Simulation summary

Q: What does r²SCAN give for Ag1 Al2 Ir2 Mn1 Ti2 (space group No. 115)?
A: The DOS at EF with SOC is 0.28 per eV per atom.

Task: estimate the r²SCAN result for Cu1 Ir5 La8 (space group No. 82).
Answer: DOS at EF with SOC 0.27 per eV per atom and cohesive energy with SOC 5.41 eV per atom

Task: estimate the r²SCAN result for Ca8PdAu2 (space group C2/m).
Answer: DOS at EF with SOC 0.84 per eV per atom

Task: estimate the r²SCAN result for CaCuAgSn2 (space group I-4m2).
Answer: DOS at EF with SOC 0.34 per eV per atom

Q: What does r2SCAN+rVV10 give for Ba1 Bi1 Np1 O2 (space group No. 1)?
A: The DOS at EF with SOC is 0.23 per eV per atom.

Q: What does r²SCAN give for Ir1 Ni4 Pt5 (space group No. 123)?
A: The DOS at EF with SOC is 1.16 per eV per atom and the cohesive energy with SOC is 5.10 eV per atom.

Q: What does r²SCAN give for As3 Ca2 Hf1 Pt7 (space group No. 119)?
A: The DOS at EF with SOC is 0.31 per eV per atom.

Q: What does r²SCAN give for La2 Si2 Sn1 (space group No. 127)?
A: The DOS at EF with SOC is 0.48 per eV per atom.